Simulation summary

At the r²SCAN level, oxygen impurity at the CSL Σ9 (221)[1-10] symmetric tilt boundary in fcc iridium (solute concentration at the boundary of 1 atom/0.89 nm²) (remark: not checked against measurements) shows an E(solute at its as-cleaved free-surface site) − E(solute on a substitutional site in bulk Ir) of -3.57 eV.